DFT results

clean Ru(0001), HfI4 adsorbed on a full inhibitor layer of butanal (bound by butanal → C4H7O* + ½ H2; 3.8 per nm²), 1.57 nm² surface unit cell, gas-phase pressure of 10 Pa by transition-state theory on r2SCAN+rVV10 (remark: not checked against measurements; it binds more strongly between the inhibitors; with estimated vibrations) → lg θ_eq for molecular adsorption at 250 °C, with no reactions considered -8.9
NH2/NH-terminated amorphous Si3N4 (4.3 NH2/nm², 4.3 NH/nm²), bis(ethylbenzene)molybdenum adsorbed on a full inhibitor layer of acetic acid (bound by AcOH + NH2* → C2H3O2* + NH3; 4.3 per nm²), less one molecule per cell,, 1.16 nm² surface unit cell, gas-phase pressure of 10 Pa by transition-state theory on optB88-vdW//r2SCAN+rVV10 (remark: not checked against measurements; one patch of a glass that a learned potential made; the slab has a lower form; with estimated vibrations) → lg θ_eq for molecular adsorption at 250 °C, with no reactions considered -2.5
clean W(110), (cyclopentadienyl)tris(dimethylamido)hafnium adsorbed on a full inhibitor layer of butylphosphonic acid (bound by BuPO3H2 → PC4H10O3* + ½ H2; 5.4 per nm²), 1.48 nm² surface unit cell, gas-phase pressure of 10 Pa by transition-state theory on rev-vdW-DF2//r2SCAN+rVV10 (remark: not checked against measurements; with estimated vibrations) → lg θ_eq for molecular adsorption at 250 °C, with no reactions considered -10.3
methyl-functionalized amorphous SiO2 (model of SiOCH) with 2.8 Si-CH3/nm² and 1.4 OH/nm², Si2Cl6 adsorbed on a full inhibitor layer of (dimethylamino)trimethylsilane (bound by SiMe3(NMe2) + H* → SiC3H9* + C2H7N; 0.7 per nm²), 1.45 nm² surface unit cell, gas-phase pressure of 10 Pa by transition-state theory on HSE06-D3(BJ)//r2SCAN+rVV10 (remark: not checked against measurements; one patch of a glass that a learned potential made; the slab may have a lower form; with estimated vibrations) → lg θ_eq for molecular adsorption at 400 °C, with no reactions considered -8.8
clean (100)-oriented TiN surface, tetrakis(dimethylamido)molybdenum adsorbed on a full inhibitor layer of bis(dimethylamino)dimethylsilane (bound by SiMe2(NMe2)2 → SiC4H12N* + C2H6N*; 1.1 per nm²), less one molecule per cell,, 1.78 nm² surface unit cell, gas-phase pressure of 10 Pa by transition-state theory on optB88-vdW//r2SCAN+rVV10 (remark: not checked against measurements; with estimated vibrations) → lg θ_eq for molecular adsorption at 250 °C, with no reactions considered 0.0
amorphous HfO2 with 6.7 OH/nm², PCl3 adsorbed, 1.19 nm² surface unit cell, gas-phase pressure of 10 Pa by transition-state theory on r2SCAN+rVV10 (remark: not checked against measurements; one patch of a glass that a learned potential made) → lg θ_eq for molecular adsorption at 250 °C, with no reactions considered -5.4
Cl-passivated Si(100)-2×1 with each dimer atom bonded to one Cl, SnCl4 adsorbed, 1.18 nm² surface unit cell, gas-phase pressure of 10 Pa by transition-state theory on HSE06-D3(BJ)//r2SCAN+rVV10 (remark: not checked against measurements) → lg θ_eq for molecular adsorption at 250 °C, with no reactions considered -8.9
amorphous Al2O3 with 7.2 OH/nm², dicarbonyl(cyclopentadienyl)(ethyl)ruthenium adsorbed, 1.11 nm² surface unit cell, gas-phase pressure of 10 Pa by transition-state theory on HSE06-D3(BJ)//r2SCAN+rVV10 (remark: not checked against measurements; includes a surface proton's move; one patch of a glass that a learned potential made; the slab has a lower form) → lg θ_eq for molecular adsorption at 250 °C, with no reactions considered -5.5
bare Cu(111), tetrakis(dimethylamido)zirconium adsorbed on a full inhibitor layer of butanethiol (bound by BuSH → C4H9S* + ½ H2; 6.1 per nm²), 1.48 nm² cell, gas at 10 Pa by transition-state theory on r2SCAN+rVV10 (remark: not checked against measurements; with estimated vibrations) → lg θ_eq for molecular adsorption at 250 °C, with no reactions considered -11.5
clean Co(0001), MoCl5 adsorbed on a full inhibitor layer of acetic acid (bound by AcOH → C2H3O2* + ½ H2; 6.8 per nm²), less one molecule per cell,, 1.47 nm² surface unit cell, gas-phase pressure of 10 Pa by transition-state theory on r2SCAN+rVV10 (remark: not checked against measurements; it binds more strongly between the inhibitors; the adsorbed precursor is ionized, so this holds only at about one per cell; with estimated vibrations) → lg θ_eq for molecular adsorption at 400 °C, with no reactions considered -0.1
clean Mo(110), MoO2Cl2 adsorbed on a full inhibitor layer of chlorotrimethylsilane (bound by SiMe3Cl → SiC3H9* + Cl*; 2.0 per nm²), 1.54 nm² surface unit cell, gas-phase pressure of 10 Pa by transition-state theory on r2SCAN+rVV10 (remark: not checked against measurements; the inhibitors move aside, over an unknown barrier; with estimated vibrations) → lg θ_eq for molecular adsorption at 400 °C, with no reactions considered 0.0
amorphous TiO2 with 4.1 OH/nm², butanethiol adsorbed, 1.46 nm² surface unit cell, gas-phase pressure of 10 Pa by transition-state theory on HSE06-D3(BJ)//r2SCAN+rVV10 (remark: not checked against measurements; one patch of a glass that a learned potential made) → lg θ_eq for molecular adsorption at 250 °C, with no reactions considered -2.2
a-MoO3 with 4.1 OH/nm² (Mo native oxide model), HfCl4 adsorbed on a full inhibitor layer of aniline (bound by aniline + OH* → C6H6N* + H2O; 2.7 per nm²), 1.46 nm² surface unit cell, gas-phase pressure of 10 Pa by transition-state theory on optB88-vdW//r2SCAN+rVV10 (remark: not checked against measurements; one patch of a glass that a learned potential made; with estimated vibrations) → lg θ_eq for molecular adsorption at 250 °C, with no reactions considered -1.3
clean TiSi2(001) with the C54 structure, tricarbonyl(trimethylenemethane)ruthenium adsorbed on a full inhibitor layer of aniline (bound by aniline → C6H6N* + H*; 4.5 per nm²), 1.57 nm² surface unit cell, gas-phase pressure of 10 Pa by transition-state theory on rev-vdW-DF2//r2SCAN+rVV10 (remark: not checked against measurements; the slab has a lower form; with estimated vibrations) → lg θ_eq for molecular adsorption at 250 °C, with no reactions considered -11.2
fully H-covered 4H-SiC(0001) with one adatom on each top Si site, HfCl4 adsorbed, 0.98 nm² surface unit cell, gas-phase pressure of 10 Pa by transition-state theory on rev-vdW-DF2//r2SCAN+rVV10 (remark: not checked against measurements; on the hexagonally stacked one of this polytype's two terraces) → lg θ_eq for molecular adsorption at 250 °C, with no reactions considered -10.1